{"formula": "gas-phase reaction SnH2Cl2 + H2 → SnH3Cl + HCl", "xc": "ωB97X-D3(BJ)", "length of the new tin–hydrogen bond in the first reaction product [Å]": 1.70, "BO_Mayer(Sn–H) of the new bond in product 1": 0.94, "Hirshfeld charge of Sn in the first product [e]": 0.45, "d(H–Cl) of the new bond in the second product [Å]": 1.28, "H-Cl Mayer BO (bond formed, product 2)": 0.99}